DFT results

We ran r2SCAN+rVV10 on a surface Ti atom (bonded to 8 Si, and to N of the adsorbate; 0.1 Å above the adsorbate-free surface's top heavy atom) beside intact adsorbed HNMe2 on bare, unpassivated (001) surface of the C54 polymorph of TiSi₂ (adsorbate coverage of 0.64 per nm²) (remark: the thin slab distorts; the surface is metastable, as it has a lower form) and found that its shortest Ti–Si bond length is 2.59 Å, its maximum Ti–Si bond length is 2.92 Å and its surface–adsorbate Ti–N bond length is 2.29 Å.